Simulation summary

| compound | symmetry | system | functional | remark | result |
|---|---|---|---|---|---|
| Ni2SnBi | P-3m1 | 2 + 2 superlattice | r2SCAN | - | electronic density of states near the Fermi level (within about 0.4 eV) 0.519 states/eV per atom |
| InTlCs2Cl6 | Fm-3m | m/n superlattice, m = 1, n = 1 | PBE | - | conduction-band effective mass 0.40 mₑ |
| Cu3Pt2Co | P3m1 | - | r2SCAN | doubtful: it includes the strain energy of another functional's geometry | ΔEf -0.05 eV atom⁻¹ |
| BiNaTeSe | P3m1 | m/n superlattice, m = 1, n = 1 | PBE | - | ΔEf -0.46 eV atom⁻¹ |
| PtIrW2Mo2Nb2 | P1 | m/n superlattice, m = 4, n = 4 | PW91 | doubtful: it includes the strain energy of another functional's geometry | ΔEf -0.18 eV atom⁻¹ |
| WSeTe | - | sheet, two layers, turned 180°, Te over Se | rev-vdW-DF2 | doubtful | ionization potential (IP) 5.51 eV |
| Hf4CN | I-4m2 | - | LDA | - | theoretical energy gap 0.00 eV |
| WAs | P63mc | - | MACE-MPA-0 (machine-learned potential) | - | ΔEf 0.40 eV atom⁻¹ |
| CaBrCl | P2/m | 1 + 1 superlattice | PBEsol | - | directional harmonic mean hole mass ⟨1/mh*⟩⁻¹ 2.037 mₑ |
| MoSe2 | - | two-dimensional (2D) nanosheet, bilayer, 180° twist, Se above a hollow site | PBE+D3(BJ) | - | ionization potential (IP) 5.06 eV |
| Ti2Hf2CN | I-4m2 | m/n superlattice, m = 1, n = 1 | LDA | - | electronic density of states near the Fermi level (within about 0.4 eV) 0.562 states/eV per atom |
| AgPt | P3m1 | 2 + 2 superlattice | PET-MAD-S 1.6 (machine-learned potential) | - | volume 16.2 A^3/atom |
| CdHgTe2 | P3m1 | - | PBEsol | - | ΔEf -0.24 eV atom⁻¹ |
| NbTaSe2Te2 | P3m1 | - | rSCAN | doubtful: the average over energy may be far from the value at the Fermi level itself, and can even change the other way | electronic density of states near the Fermi level (within about 0.4 eV) 0.690 states/eV per atom |
| ScSbSeTe2 | - | two-dimensional (2D) nanosheet | PET-OMAD-S+D3(BJ) (machine-learned potential) | - | ΔEf -0.55 eV atom⁻¹ |
| GeSSe | - | two-dimensional (2D) nanosheet, bilayer, 0° twist, Se atop Ge | PBE+D3(BJ) | - | a-axis lattice constant 3.494 Å; mean distance to the closest neighbouring atom 2.478 Å; vertical distance between the top and bottom atoms 8.919 Å; center-to-center interlayer distance 5.986 Å |